crystal; functional; remark; harmonic free energy of adsorption at 10 Pa (200 °C) [eV]; harmonic free energy of adsorption at 10 Pa (300 °C) [eV]; harmonic free energy of adsorption at 10 Pa (400 °C) [eV]
RuO4* on Ru(0001); r²SCAN+rVV10//rev-vdW-DF2; "the same calculation in rev-vdW-DF2 missed its lab check on binding energies; some starts fell apart, so it may be short-lived"; -4.24; -3.99; -3.75
HCHO on Si-terminated TaSi2(10-12); RPBE//rev-vdW-DF2; "the same calculation in rev-vdW-DF2 missed its lab check on binding energies; the surface itself rearranges"; 0.22; 0.49; 0.75
HI on Al/Ir-terminated IrAl(110); rev-vdW-DF2; this method missed its lab check on binding energies; 0.46; 0.68; 0.89
CH3CHNC(CH3)NC(CH2)CH3 adsorbed on Ni-terminated δ-Ni2Si(100) (axes b < a < c); rev-vdW-DF2; this method missed its lab check on binding energies; -1.42; -1.08; -0.73